DFT results

Q: What does N12 give for GaAlCu2SeTe3 (Cm) (remark: doubtful: it includes the strain energy of another functional's geometry)?
A: The mixing energy relative to Cu2Ga2SeTe3 and Cu2Al2SeTe3 in the Cm structure is -2.132 meV per atom.

Task: estimate the sX-LDA result for Cu4Al3GaSe2Te6 (P1) (remark: doubtful: it includes the strain energy of another functional's geometry).
Answer: mixing energy relative to Cu2Ga2SeTe3 and Cu2Al2SeTe3 in the Cm structure -1.187 meV per atom

Task: estimate the PBEsol+D3(BJ) result for Ga3AlCu4Se2Te6 (P1) (remark: doubtful: it includes the strain energy of another functional's geometry).
Answer: mixing energy relative to Cu2Ga2SeTe3 and Cu2Al2SeTe3 in the Cm structure 0.764 meV per atom